PET-OMat-S (machine-learned potential) gives a substitutional In impurity at the Mg site (In(Mg)) in MgCu2Zn4 (I4/mmm) (1 in 4) an energy of substitution of 0.77 eV.
r2SCAN predicts that a sheet of CuZnBi (Cmcm) (2 layers) has a calculated E_gap of 0.00 eV.
PBEsol gives Fe2CoNi2 (R-3m) an enthalpy of formation of 0.03 eV atom⁻¹.
PBEsol predicts that Mg2Rh2Al (P4/mbm) has a lowest ω_opt(Γ) (< 0 if imaginary) of 99.03 cm-1.
r2SCAN+rVV10 predicts that a (001)-oriented CoPt2 surface (I41/amd) (5.7 Å film) has a DOS near EF (about ±0.2 eV) of 0.955 states/eV per atom, a spin polarisation near the Fermi level of -57.20 % and a max. atomic spin moment ms of 2.323 μ_B.
r2SCAN+rVV10 gives TaV2WTe8 (Imm2) a ρ_calc of 7.830 g/cm³, an avg. NN distance rNN of 2.723 Å, a unit cell dimension a of 3.628 Å, a b lattice parameter of 27.72 Å, a length of lattice vector c of 6.274 Å and an average bond length from V to its 6 closest atoms of 2.709 Å.
TASK gives NaLi2Au3C6 (R32) an electron band mass of 0.28 m₀.
PET-MAD-S 1.6 (machine-learned potential) gives Hf2AsP (P63/mmc) a bulk elastic modulus of 139 GPa.